DFT results

KMnTe2 in I-4m2 / r2SCAN+rVV10 / absorptive part of the interband relative permittivity at 3 eV 2.7 / absorptive part of the interband relative permittivity at 5 eV 6.3
SrPt2ZnGa2 in P-3m1 / DFT-r2SCAN / reflection dip wavelength λ_dip 450 nm / reflectivity at the dip 40 %